Computed values

| Formula | Case | Functional | Remark | Result |
|---|---|---|---|---|
| cyclo[C(CH2)CCHCHCH] adsorbed on Si-terminated PtSi(011) (axes b < a < c) precovered with 15.8 Si per nm² | lateral cell area: 1.58 nm² | rev-vdW-DF2 | the surface itself rearranges; the search may have missed a lower arrangement of the layer | nearest surface Si distance from adsorbate C 1.86 angstrom; longest carbon-carbon bond length in the adsorbate 1.51 angstrom |
| CH₂CH₂NH₂ adsorbed on the Co/Si-terminated CoSi₂(110) surface | - | rev-vdW-DF2 | - | nearest surface Si distance from adsorbate C 1.95 angstrom; nearest surface Co distance from adsorbate N 2.07 angstrom; length of the C–H bond in the adsorbed state 1.10 angstrom; internal C-C bond length of the adsorbate 1.52 angstrom; length of the C–N bond in the adsorbed state 1.49 angstrom; max. N-H bond length (adsorbate) 1.03 angstrom |
| acetic acid adsorbed on bare β-Si3N4(10-10) | molecular adsorbate, areal density 0.76 nm⁻² | r²SCAN+rVV10 | at best metastable, as a reacted form is lower in r2SCAN+rVV10; a bond of the surface opens | minimum C-Si distance between adsorbate C and surface Si 1.94 angstrom; minimum O-Si distance between adsorbate O and surface Si 1.64 angstrom; largest change in C-O bond length on adsorption 0.298 angstrom; largest C-C bond length change upon adsorption 0.008 angstrom; largest change in C-H bond length on adsorption 0.007 angstrom |